DFT results

Within HSE06 + transition-state theory with a kT/h prefactor, a Si dangling bond (backed by two O and one Si) near the interface of SiO2 on Si(110) (1.4 Å into the amorphous SiO2 from interface 1, total charge 0, reaction: Si• + H2 → Si-H + H) (remark: one path at one site in one model; the released atom ends up bonded, not free; this method missed its lab check) is found to have a log10 of the zero-point-energy-corrected forward reaction frequency in Hz (s⁻¹) at 125 °C of 3.7, a log10 of the zero-point-energy-corrected forward reaction frequency in Hz (s⁻¹) at 400 °C of 7.7, a log10(k<sub>reverse</sub> [s⁻¹]) at 125 °C, incl. ZPE of 4.0 and a log10(k<sub>reverse</sub> [s⁻¹]) at 400 °C, incl. ZPE of 7.9.
a trivalent silicon defect (neighbors: 2 Ge + 1 Si) near the interface of Si-lattice-matched strained Si<sub>0.75</sub>Ge<sub>0.25</sub>(001) with a HfO<sub>2</sub>-on-SiO<sub>2</sub> dielectric (0.6 Å into the Si0.75Ge0.25 from interface 4, the lower (001) face of Si0.75Ge0.25 against SiO2, total charge 0, reaction: Si• + NH3 → Si-NH2 + H) was studied in HSE06 + transition-state theory with a kT/h prefactor (remark: one path at one site in one model; the bonds that change differ from those named; the released atom ends up bonded, not free; not checked against measurements), where its log10 of the zero-point-energy-corrected forward reaction frequency in Hz (s⁻¹) at 125 °C equals -1.3, its log10 of the zero-point-energy-corrected forward reaction frequency in Hz (s⁻¹) at 400 °C equals 4.7, its log10(k<sub>reverse</sub> [s⁻¹]) at 125 °C, incl. ZPE equals 7.4 and its log10(k<sub>reverse</sub> [s⁻¹]) at 400 °C, incl. ZPE equals 9.9.
Within HISS + transition-state theory with a kT/h prefactor, a Si dangling bond (two Si and one O back bonds) near the interface of Al-doped HfO<sub>2</sub>/SiO<sub>2</sub>/Si(001) (0.5 Å into the Si from interface 1, the upper (001) face of Si against SiO2, total charge 0, reaction: Si• + H2 → Si-H + H) (remark: one path at one site in one model; the same calculation in HSE06 missed its lab check) is found to have a log10 of the zero-point-energy-corrected forward reaction frequency in Hz (s⁻¹) at 125 °C of 3.2 and a log10 of the zero-point-energy-corrected forward reaction frequency in Hz (s⁻¹) at 400 °C of 7.4.
a Si dangling bond with mixed back-bonding (two C, one N) near nitrided-SiO2-covered 4H-SiC(11-20) (0.6 Å into the 4H-SiC from interface 2, total charge 0, reaction: Si-H → H in one of that atom's back bonds) was studied in RPBE + transition-state theory with a kT/h prefactor (remark: one path at one site in one model; the same calculation in HSE06 missed its lab check), where its log10 of the zero-point-energy-corrected forward reaction frequency in Hz (s⁻¹) at 125 °C equals -23.4, its log10 of the zero-point-energy-corrected forward reaction frequency in Hz (s⁻¹) at 400 °C equals -8.3, its log10(k<sub>reverse</sub> [s⁻¹]) at 125 °C, incl. ZPE equals 8.9 and its log10(k<sub>reverse</sub> [s⁻¹]) at 400 °C, incl. ZPE equals 10.8.
Within r2SCAN+rVV10 + transition-state theory with a kT/h prefactor, an undercoordinated Si atom (two bonds to O, one to Si, one dangling) near the boundary between SiO<sub>2</sub> and the (110) surface of Si<sub>0.75</sub>Ge<sub>0.25</sub> strained to a Si substrate (1.4 Å into the amorphous SiO2 from interface 1, total charge 0, reaction: Si-H + H′2 → Si-H′ + HH′) (remark: one path at one site in one model; the same calculation in HSE06 missed its lab check) is found to have a log10 of the zero-point-energy-corrected forward reaction frequency in Hz (s⁻¹) at 125 °C of -10.9, a log10 of the zero-point-energy-corrected forward reaction frequency in Hz (s⁻¹) at 400 °C of -0.9, a log10(k<sub>reverse</sub> [s⁻¹]) at 125 °C, incl. ZPE of -17.1 and a log10(k<sub>reverse</sub> [s⁻¹]) at 400 °C, incl. ZPE of -4.6.
Within HISS + transition-state theory with a kT/h prefactor, vacant O site near the boundary between non-crystalline Al<sub>2</sub>O<sub>3</sub> and non-crystalline InGaZn<sub>4</sub>O<sub>7</sub> (1.3 Å into the amorphous Al2O3 from interface 2, total charge +2, reaction: H in the O vacancy + H on a nearby anion → the vacancy + H2) (remark: one path at one site in one model; may include a change elsewhere in the stack; the reactants have a lower arrangement; not checked against measurements) is found to have a log10 of the zero-point-energy-corrected forward reaction frequency in Hz (s⁻¹) at 125 °C of 5.8 and a log10 of the zero-point-energy-corrected forward reaction frequency in Hz (s⁻¹) at 400 °C of 8.9.
vacant O site near the boundary between non-crystalline SiO<sub>2</sub> and non-crystalline InGaZnO<sub>4</sub> (0.7 Å into the amorphous InGaZnO4 from interface 2, total charge +1, reaction: H in the O vacancy → the vacancy + H on a nearby anion) was studied in HSE06 + transition-state theory with a kT/h prefactor (remark: one path at one site in one model; the reactants have a lower arrangement; not checked against measurements), where its log10 of the zero-point-energy-corrected forward reaction frequency in Hz (s⁻¹) at 125 °C equals -3.1 and its log10 of the zero-point-energy-corrected forward reaction frequency in Hz (s⁻¹) at 400 °C equals 3.7.
regular network O atom close to the interface of amorphous HfO<sub>2</sub> on amorphous InGaZnO<sub>4</sub> (0.7 Å into the amorphous InGaZnO4 from interface 1, total charge +1, reaction: O-H → H on another O, sought towards the channel's middle) was studied in r2SCAN + transition-state theory with a kT/h prefactor (remark: one path at one site in one model; not checked against measurements), where its log10 of the zero-point-energy-corrected forward reaction frequency in Hz (s⁻¹) at 125 °C equals 6.2, its log10 of the zero-point-energy-corrected forward reaction frequency in Hz (s⁻¹) at 400 °C equals 9.2, its log10(k<sub>reverse</sub> [s⁻¹]) at 125 °C, incl. ZPE equals 5.7 and its log10(k<sub>reverse</sub> [s⁻¹]) at 400 °C, incl. ZPE equals 8.9.
an N dangling bond bonded to three Ga in the Al<sub>2</sub>O<sub>3</sub>/GaN(0001) interfacial region (1.1 Å into the GaN from interface 2, the N face, (000-1), of GaN against Al2O3, total charge 0, reaction: among the atoms of N• + H2, a step that breaks N-H and forms N-H) was studied in LC-ωPBE + transition-state theory with a kT/h prefactor (remark: one path at one site in one model; a more direct path may be much lower; the dangling bond's spin starts on another atom; not checked against measurements), where its log10 of the zero-point-energy-corrected forward reaction frequency in Hz (s⁻¹) at 125 °C equals 4.6, its log10 of the zero-point-energy-corrected forward reaction frequency in Hz (s⁻¹) at 400 °C equals 8.2, its log10(k<sub>reverse</sub> [s⁻¹]) at 125 °C, incl. ZPE equals 4.6 and its log10(k<sub>reverse</sub> [s⁻¹]) at 400 °C, incl. ZPE equals 8.2.
Within r2SCAN + transition-state theory with a kT/h prefactor, an As dangling bond (backed by one Al, one Ga and one In) near the interface of Al<sub>2</sub>O<sub>3</sub> on As-terminated In<sub>0.5</sub>Ga<sub>0.5</sub>As(001) (1.1 Å into the In0.5Ga0.5As from interface 1, the upper As-terminated (001) face of In0.5Ga0.5As against Al2O3, total charge 0, reaction: As-H → bare As + H in a nearby bond) (remark: one path at one site in one model; the bonds that change differ from those named; not checked against measurements) is found to have a log10 of the zero-point-energy-corrected forward reaction frequency in Hz (s⁻¹) at 125 °C of -1.4, a log10 of the zero-point-energy-corrected forward reaction frequency in Hz (s⁻¹) at 400 °C of 4.7, a log10(k<sub>reverse</sub> [s⁻¹]) at 125 °C, incl. ZPE of 8.7 and a log10(k<sub>reverse</sub> [s⁻¹]) at 400 °C, incl. ZPE of 10.6.
Within r2SCAN+rVV10 + transition-state theory with a kT/h prefactor, the near-interface arsenic dangling bond (backed by two gallium atoms and one aluminum atom) in a stack of Al<sub>2</sub>O<sub>3</sub> on arsenic-terminated GaAs(001) (1.0 Å into the GaAs from interface 2, the lower As-terminated (001) face of GaAs against Al2O3, total charge 0, reaction: As• + H2 → As-H + H) (remark: one path at one site in one model; the released atom ends up bonded, not free; not checked against measurements) is found to have a log10 of the zero-point-energy-corrected forward reaction frequency in Hz (s⁻¹) at 125 °C of 7.6 and a log10 of the zero-point-energy-corrected forward reaction frequency in Hz (s⁻¹) at 400 °C of 10.0.